First-principles data

Task: estimate the r²SCAN result for InB₃N₄ (space group P4̄3m, cubic).
Answer: largest normal-mode wavenumber at the simulation cell's Brillouin-zone center 1016 cm-1 and mixing energy relative to BN and InN in the F4̄3m structure 743.3 meV/atom

Task: estimate the PET-OMat-S (machine-learned potential) result for MgFe2O3 (space group C2/m) (remark: not the ground state; doubtful).
Answer: largest normal-mode wavenumber at the simulation cell's Brillouin-zone center 512.5 cm-1

Q: What does rVV10 give for TlAgS (thallium silver sulfide) (space group P4/nmm, tetragonal)?
A: The largest normal-mode wavenumber at the simulation cell's Brillouin-zone center is 212.8 cm-1.

Q: What does r²SCAN give for Ba4Sr2ZrO8 (space group I4/mmm)?
A: The largest normal-mode wavenumber at the simulation cell's Brillouin-zone center is 554.6 cm-1 and the mixing energy relative to Sr₆ZrO₈ and Ba₆ZrO₈ in the Fm3̄m structure is 32.52 meV/atom.

Task: estimate the GGA-PBEsol result for ordered Mg₀.₇₅Cd₀.₂₅S (space group P4̄3m, cubic).
Answer: largest normal-mode wavenumber at the simulation cell's Brillouin-zone center 340.3 cm-1 and mixing energy relative to MgS and CdS in the F4̄3m structure -0.716 meV/atom

Task: estimate the GGA-PBEsol result for BaSrZnTeO6 (space group Cm).
Answer: largest normal-mode wavenumber at the simulation cell's Brillouin-zone center 692.1 cm-1

Q: What does r²SCAN give for MgVO2 (space group C2/m) (-1% uniaxial strain along [100])?
A: The largest normal-mode wavenumber at the simulation cell's Brillouin-zone center is 579.4 cm-1, the highest spin moment of any atom is 2.263 μ_B, the strain energy is 0.792 meV/atom and the uniaxial tensile stress (negative in compression) is -2.668 GPa.

Q: What does PET-OMat-S (machine-learned potential) give for TiAl3 (space group P-1)?
A: The largest normal-mode wavenumber at the simulation cell's Brillouin-zone center is 354.9 cm-1.